DFT results

Task: estimate the r2SCAN+rVV10 result for HfO$_2$ in the antipolar Pbca structure with a cation-site Ti doping level of 6.25% (epitaxially strained to the (111) plane of the polar phase at -3% biaxial strain, in its own lowest-energy orientation, single Hf$_{30}$Ti$_2$O$_{64}$ SQS).
Answer: average AIM (Bader) charge of Ti 2.36 e, average AIM (Bader) charge of Hf 2.72 e and average AIM (Bader) charge of O -1.35 e

Q: What does r2SCAN+rVV10 give for polar orthorhombic (Pca21) ZrO2 with Ti on 12.5% of the cation sites ((001) film at 0% biaxial strain, one quasi-random Zr28Ti4O64 cell)?
A: The average AIM (Bader) charge of Ti is 2.36 e, the average AIM (Bader) charge of Zr is 2.69 e and the average AIM (Bader) charge of O is -1.32 e.

Q: What does r2SCAN+rVV10 give for Ti-doped t-Hf$_{0.5}$Zr$_{0.5}$O$_2$ (P42/nmc, 6.25% Ti on cation sites) (epitaxially strained to the (111) plane of the polar phase at -2% biaxial strain, in its own lowest-energy orientation, single Hf$_{15}$Zr$_{15}$Ti$_2$O$_{64}$ SQS) (remark: the tetragonal cell is distorted, and is tetragonal only on average)?
A: The average AIM (Bader) charge of Ti is 2.33 e, the average AIM (Bader) charge of Hf is 2.73 e, the average AIM (Bader) charge of Zr is 2.69 e and the average AIM (Bader) charge of O is -1.34 e.